Simulation summary

Formula, Symmetry, System, Theory, D_calc [g/cm3], Mean nearest-neighbour (NN) spacing [Å], Shortest As–X distance (X in the first shell) [Å], Largest As–ligand distance in the first coordination shell [Å], Mean transverse strain ε_trans [%]
Zr3As4, I-43d, -1.6% uniaxial strain along [001], r2SCAN meta-GGA, 7.042, 2.761, 2.755, 3.097, 0.436